DFT results

A neutral Ge vacancy (site 2 of 3) in SiGe (C2/m) (36-atom cell, Ge-rich) was studied in DFT-r2SCAN, where its defect formation energy equals 3.67 eV. TiMoSi2 (Pmn21, orthorhombic) was studied in DFT-r2SCAN, where its cell parameter a equals 3.941 Å, its lattice parameter b equals 6.053 Å, its lattice parameter c equals 4.837 Å, its ρ_calc equals 5.756 g/cc, its average nearest-neighbour interatomic distance equals 2.508 Å and its shortest interatomic contact equals 2.487 Å. Within DFT-PBEsol, ordered PdTe0.25Se1.75 (R3, rhombohedral) is found to have a calculated energy band gap of 0.00 eV. a (100)-oriented MnFeCo surface (Fmm2, orthorhombic) (5.5 Å film) was studied in DFT-PBE, where its D(E) averaged from about 0.2 eV below to about 0.2 eV above E_F equals 1.372 states/eV per atom, its spin polarisation near the Fermi level equals -16.58 % and its largest atomic spin magnetic moment equals 4.081 μ_B.